{"formula": "AlNb2B6(0001) slab", "sg": "P6/mmm", "xc": "PBEsol", "surface energy γ [J m⁻²]": 1.50}
{"formula": "ordered Ta0.125Nb0.875(100) slab", "sg": "I4/mmm", "xc": "r2SCAN", "surface energy γ [J m⁻²]": 2.27}